Calculated properties

Task: estimate the r2SCAN+U result for orthorhombic PbUF6 (space group Cmme, no. 67).
Answer: mean Bader basin volume (Pb) 21.5 Å³, mean Bader basin volume (U) 15.7 Å³ and mean Bader basin volume (F) 15.0 Å³

Q: What does r²SCAN give for orthorhombic Sc3RuCu2 (space group Cmmm, no. 65)?
A: The mean Bader basin volume (Sc) is 11.0 Å³, the mean Bader basin volume (Ru) is 25.2 Å³ and the mean Bader basin volume (Cu) is 21.2 Å³.

Task: estimate the r²SCAN result for tetragonal TaGe2 (space group P4/nmm, no. 129).
Answer: mean Bader basin volume (Ta) 15.1 Å³ and mean Bader basin volume (Ge) 17.8 Å³

Task: estimate the r2SCAN+U result for quadruple perovskite CaCu3Mn4O12 (space group Im-3, no. 204).
Answer: mean Bader basin volume (Ca) 10.3 Å³, mean Bader basin volume (Cu) 9.0 Å³, mean Bader basin volume (Mn) 6.6 Å³ and mean Bader basin volume (O) 10.2 Å³

Q: What does r²SCAN give for cubic LiTiNiAl (space group F-43m, no. 216)?
A: The mean Bader basin volume (Li) is 2.9 Å³, the mean Bader basin volume (Ti) is 11.5 Å³, the mean Bader basin volume (Ni) is 25.0 Å³ and the mean Bader basin volume (Al) is 11.9 Å³.

Q: What does r2SCAN+rVV10 give for orthorhombic C2H3ClOS (space group Pnma, no. 62)?
A: The mean Bader basin volume (C) is 8.6 Å³, the mean Bader basin volume (H) is 6.2 Å³, the mean Bader basin volume (O) is 17.1 Å³, the mean Bader basin volume (S) is 25.2 Å³ and the mean Bader basin volume (Cl) is 29.5 Å³.

Task: estimate the r²SCAN result for ErFe6Sn6 (space group Cmcm).
Answer: mean Bader basin volume (Er) 15.9 Å³, mean Bader basin volume (Fe) 13.6 Å³ and mean Bader basin volume (Sn) 21.4 Å³

Q: What does r²SCAN give for trigonal LaPdPt2Al2 (space group P-3m1, no. 164)?
A: The mean Bader basin volume (La) is 21.6 Å³, the mean Bader basin volume (Pd) is 18.4 Å³, the mean Bader basin volume (Pt) is 29.6 Å³ and the mean Bader basin volume (Al) is 6.7 Å³.

Task: estimate the r²SCAN result for tetragonal Ca2HfRh4As3 (space group P-4m2, no. 115).
Answer: mean Bader basin volume (Ca) 13.2 Å³, mean Bader basin volume (Hf) 14.8 Å³, mean Bader basin volume (Rh) 20.6 Å³ and mean Bader basin volume (As) 19.7 Å³

Q: What does r²SCAN give for tetragonal Mn (space group I4/mmm, no. 139)?
A: The mean Bader basin volume (Mn) is 14.9 Å³.

Q: What does r2SCAN+rVV10 give for Cs2U2ZrSe6 (space group C2/m)?
A: The mean Bader basin volume (Cs) is 38.3 Å³, the mean Bader basin volume (U) is 22.1 Å³, the mean Bader basin volume (Zr) is 14.3 Å³ and the mean Bader basin volume (Se) is 36.9 Å³.

Task: estimate the r2SCAN+rVV10 result for C8H7NO4S (space group P-1).
Answer: mean Bader basin volume (C) 9.3 Å³, mean Bader basin volume (H) 5.1 Å³, mean Bader basin volume (O) 16.5 Å³, mean Bader basin volume (N) 6.8 Å³ and mean Bader basin volume (S) 22.2 Å³

Task: estimate the r²SCAN result for YZrRh2 (space group P4/mmm).
Answer: mean Bader basin volume (Y) 13.7 Å³, mean Bader basin volume (Zr) 14.4 Å³ and mean Bader basin volume (Rh) 23.4 Å³

Q: What does r²SCAN give for La2ZnSnS5 (space group Cmc21)?
A: The mean Bader basin volume (La) is 21.1 Å³, the mean Bader basin volume (Zn) is 12.7 Å³, the mean Bader basin volume (Sn) is 20.5 Å³ and the mean Bader basin volume (S) is 26.6 Å³.

Task: estimate the r²SCAN result for rhombohedral La2Ni3Rh (space group R-3m, no. 166).
Answer: mean Bader basin volume (La) 19.4 Å³, mean Bader basin volume (Ni) 14.5 Å³ and mean Bader basin volume (Rh) 18.7 Å³

Task: estimate the r²SCAN result for trigonal LaMgPd2Si2 (space group P-3m1, no. 164).
Answer: mean Bader basin volume (La) 22.7 Å³, mean Bader basin volume (Mg) 5.3 Å³, mean Bader basin volume (Pd) 22.5 Å³ and mean Bader basin volume (Si) 19.8 Å³

Task: estimate the r²SCAN result for monoclinic Zr4MnNiP2 (space group Pm, no. 6).
Answer: mean Bader basin volume (Zr) 15.1 Å³, mean Bader basin volume (Mn) 18.3 Å³, mean Bader basin volume (Ni) 17.6 Å³ and mean Bader basin volume (P) 20.6 Å³

Q: What does r²SCAN give for orthorhombic Ta3MnB7 (space group Cmcm, no. 63)?
A: The mean Bader basin volume (Ta) is 11.8 Å³, the mean Bader basin volume (Mn) is 8.4 Å³ and the mean Bader basin volume (B) is 7.9 Å³.

Task: estimate the r2SCAN+rVV10 result for rhombohedral KPuS2 (space group R-3m, no. 166).
Answer: mean Bader basin volume (K) 21.0 Å³, mean Bader basin volume (Pu) 20.8 Å³ and mean Bader basin volume (S) 32.7 Å³

Task: estimate the r2SCAN+U result for LiCrCl4 (space group Imma).
Answer: mean Bader basin volume (Li) 3.5 Å³, mean Bader basin volume (Cr) 9.2 Å³ and mean Bader basin volume (Cl) 28.9 Å³

Task: estimate the r²SCAN result for ScPd3Ga (space group Cmcm).
Answer: mean Bader basin volume (Sc) 9.8 Å³, mean Bader basin volume (Pd) 18.4 Å³ and mean Bader basin volume (Ga) 13.6 Å³

Q: What does r²SCAN give for tetragonal URu2Si2 (space group I4/mmm, no. 139)?
A: The mean Bader basin volume (U) is 19.9 Å³, the mean Bader basin volume (Ru) is 18.2 Å³ and the mean Bader basin volume (Si) is 13.3 Å³.

Task: estimate the r²SCAN result for tetragonal MnGa4Al (space group I4/mcm, no. 140).
Answer: mean Bader basin volume (Mn) 15.1 Å³, mean Bader basin volume (Ga) 18.4 Å³ and mean Bader basin volume (Al) 10.5 Å³

Q: What does r²SCAN give for hexagonal Ni5Pt (space group P-62m, no. 189)?
A: The mean Bader basin volume (Ni) is 10.5 Å³ and the mean Bader basin volume (Pt) is 16.4 Å³.